First-principles data

crystal, space group, method, computed electronic band gap [eV]
Nb₂S₅, Pbam, HSEsol, 0.76